First-principles data

Task: estimate the r2SCAN result for a neutral Mo-on-Al antisite defect (MoAl) in MoNi$_{6}$Al in P4/mmm, no. 123 (32-atom cell).
Answer: density of states within about 0.4 eV of the Fermi energy 0.959 states/eV per atom

Task: estimate the r2SCAN result for a neutral Se vacancy in a sheet of Hf3S2SeTe3 (36-atom cell) (remark: doubtful).
Answer: total magnetic moment per cell 0.500 Bohr magnetons and maximum local spin moment 0.031 Bohr magnetons

Q: What does PBEsol give for Ge at the As position (GeAs) in LiSeAsS in Cm, no. 8 (1 in 8)?
A: The length of lattice vector a is 5.281 Å, the cell length b is 5.263 Å, the cell parameter along the c axis is 5.602 Å and the change in cell volume per atom is -0.744 %.

Task: estimate the TPSS result for neutral H at an interstitial site (H$_{i}$) in YAgZrS$_{4}$ in Imma, no. 74 (28-atom cell, from the pure elements) (remark: doubtful: it includes the strain energy of another functional's geometry).
Answer: ΔE$_{f}$ 1.0 eV

Task: estimate the r2SCAN result for Ti$_{2}$Sn(0 0 1) surface in Cmcm, no. 63 (6.6 Å film).
Answer: computed band gap E$_{g}$ 0.0 eV

Task: estimate the EV93 result for YScRhPt(1 1 0) surface in P4mm, no. 99 (11.7 Å film) (remark: doubtful).
Answer: density of states within about 0.2 eV of the Fermi energy 0.556 states/eV per atom

Task: estimate the r2SCAN result for CoAuCu$_{4}$Sn$_{6}$(1 0 0) surface in C2/m, no. 12 (6.2 Å film).
Answer: mean NN distance 2.592 Å, film thickness (nucleus to nucleus) 5.079 Å and smallest interatomic separation 2.539 Å

Q: What does PBEsol give for Ta$_{2}$RuFe$_{3}$ in P6$_{3}$/mmc, no. 194?
A: The density of states within about 0.4 eV of the Fermi energy is 1.220 states/eV per atom, the spin polarization near the Fermi level is -3.36 % and the maximum local spin moment is 0.463 Bohr magnetons.